DFT results

hybrid DFT (HSE06) predicts that tetragonal Ge1 W1 Zr1 in No. 129 has an electronic density of states near the Fermi level (within about 0.2 eV) of 0.464 states/eV per atom. DFT (r2SCAN) predicts that Ru4Cu in Immm (-2.4% biaxial strain in the (001) plane) has an electronic density of states near the Fermi level (within about 0.2 eV) of 0.945 states/eV per atom, a strain energy per atom of 29.36 meV/atom and a ⟨σ$_{∥}$⟩ (tension positive) of -15.06 GPa. MS-PBEl gives tetragonal Ba1 La1 Mn1 O4 in No. 107 an electronic density of states near the Fermi level (within about 0.2 eV) of 0.138 states/eV per atom, a spin polarization near the Fermi level of 100 % and a largest local spin magnetic moment μ$_{spin}$ of 3.720 μB. mBEEF predicts that cubic Al1 Ge1 Ni1 in No. 216 has an electronic density of states near the Fermi level (within about 0.2 eV) of 0.321 states/eV per atom and an average Fermi velocity of 9.474 10⁵ m/s. r2SCAN+rVV10 predicts that monoclinic Ge2 Ni1 in No. 12 has an electronic density of states near the Fermi level (within about 0.2 eV) of 0.314 states/eV per atom. DFT (PBEsol) predicts that Hf4NbC4 in I4/m (-3% biaxial strain in the (001) plane, other dimensions held) has an electronic density of states near the Fermi level (within about 0.2 eV) of 0.445 states/eV per atom, a strain energy per atom of 44.18 meV/atom and a ⟨σ$_{∥}$⟩ (tension positive) of -19.05 GPa. hybrid DFT (HSE06) predicts that tetragonal Au4 Ti1 in No. 87 (-1% biaxial strain in the (001) plane) (remark: doubtful: the average over energy may be far from the value at the Fermi level itself, and can even change the other way) has an electronic density of states near the Fermi level (within about 0.2 eV) of 0.386 states/eV per atom. LDA (VWN) predicts that hexagonal Co1 Fe6 Ni1 in No. 187 has an electronic density of states near the Fermi level (within about 0.2 eV) of 1.610 states/eV per atom and a largest local spin magnetic moment μ$_{spin}$ of 2.395 μB. hybrid DFT (HSE06) gives AgAl2S4 in P-42m (+1.5% biaxial strain in the (001) plane, other dimensions held) an electronic density of states near the Fermi level (within about 0.2 eV) of 0.533 states/eV per atom, a strain energy per atom of 3.565 meV/atom and a ⟨σ$_{∥}$⟩ (tension positive) of 1.564 GPa. TM gives trigonal Co1 Cu1 In2 Ni2 in No. 156 (-3% biaxial strain in the (0001) plane) an electronic density of states near the Fermi level (within about 0.2 eV) of 0.555 states/eV per atom, a spin polarization near the Fermi level of -18.31 % and a largest local spin magnetic moment μ$_{spin}$ of 1.013 μB. DFT (r2SCAN) gives orthorhombic Mo1 P1 Sb1 in No. 36 (-2.4% biaxial strain in the (100) plane, other dimensions held) an electronic density of states near the Fermi level (within about 0.2 eV) of 0.196 states/eV per atom, a strain energy per atom of 24.81 meV/atom and a ⟨σ$_{∥}$⟩ (tension positive) of -9.628 GPa. DFT (PBEsol) predicts that orthorhombic Ge2 Pt1 in No. 58 has an electronic density of states near the Fermi level (within about 0.2 eV) of 0.360 states/eV per atom, a G$_{VRH}$ of 57.94 GPa, a VRH-averaged elastic modulus E of 151.8 GPa, a Poisson's ratio ν$_{H}$ in the Hill approximation of 0.310, a polycrystalline longitudinal sound velocity of 4.412 km/s and a transverse wave speed c$_{T}$ in a polycrystalline solid of 2.315 km/s. HSE12 predicts that tetragonal Cu1 Si1 Y1 in No. 129 (at 6 GPa) has an electronic density of states near the Fermi level (within about 0.2 eV) of 0.218 states/eV per atom. hybrid DFT (HSE06) predicts that MnGeSe4 in C2/m (on the lattice of MnGeS4) has an electronic density of states near the Fermi level (within about 0.2 eV) of 0.169 states/eV per atom, a spin polarization near the Fermi level of 49.04 % and a largest local spin magnetic moment μ$_{spin}$ of 3.435 μB. r2SCAN+rVV10 gives monoclinic Ge2 Se6 Te1 in No. 12 (+1.6% biaxial strain in the (010) plane, other dimensions held) an electronic density of states near the Fermi level (within about 0.2 eV) of 0.134 states/eV per atom, a strain energy per atom of 2.623 meV/atom and a ⟨σ$_{∥}$⟩ (tension positive) of 1.137 GPa. DFT (r2SCAN) gives W3Mo4 in Fmm2 (-1.6% uniaxial strain along [001]) an electronic density of states near the Fermi level (within about 0.2 eV) of 0.513 states/eV per atom, a strain energy per atom of 4.492 meV/atom and an applied uniaxial stress (σ > 0 for tension) of -5.675 GPa. MS1 predicts that tetragonal Al2 Co1 Ir1 in No. 123 (+2% biaxial strain in the (001) plane) has an electronic density of states near the Fermi level (within about 0.2 eV) of 0.227 states/eV per atom, an average Fermi velocity of 5.869 10⁵ m/s, a spin polarization near the Fermi level of 29.22 %, a largest local spin magnetic moment μ$_{spin}$ of 0.645 μB, a strain energy per atom of 12.47 meV/atom and a ⟨σ$_{∥}$⟩ (tension positive) of 7.838 GPa. r2SCAN-L gives orthorhombic C1 Ge1 Si2 in No. 26 (-0.5% biaxial strain in the (100) plane) an electronic density of states near the Fermi level (within about 0.2 eV) of 0.059 states/eV per atom, a strain energy per atom of 0.826 meV/atom and a ⟨σ$_{∥}$⟩ (tension positive) of -1.594 GPa. DFT (r2SCAN) gives Fe2CoPt2Ni3 in Pmmm an electronic density of states near the Fermi level (within about 0.2 eV) of 0.421 states/eV per atom, a spin polarization near the Fermi level of -28.36 % and a largest local spin magnetic moment μ$_{spin}$ of 3.224 μB. rev-vdW-DF2 gives hexagonal Te2 V1 in No. 186 (+1.5% biaxial strain in the (0001) plane) (remark: doubtful: the average over energy may be far from the value at the Fermi level itself, and can even change the other way) an electronic density of states near the Fermi level (within about 0.2 eV) of 0.724 states/eV per atom. DFT (r2SCAN) gives tetragonal Ag1 Ni2 Zr5 in No. 115 an electronic density of states near the Fermi level (within about 0.2 eV) of 0.798 states/eV per atom. DFT (PBEsol) gives tetragonal Au1 In3 Sb4 in No. 123 an electronic density of states near the Fermi level (within about 0.2 eV) of 0.519 states/eV per atom. OFR2 gives hexagonal Al3 Cu1 Ni2 Y3 in No. 189 an electronic density of states near the Fermi level (within about 0.2 eV) of 0.681 states/eV per atom. DFT (PBEsol) predicts that cubic Ca8 Cu1 in No. 225 (remark: doubtful) has an electronic density of states near the Fermi level (within about 0.2 eV) of 1.250 states/eV per atom.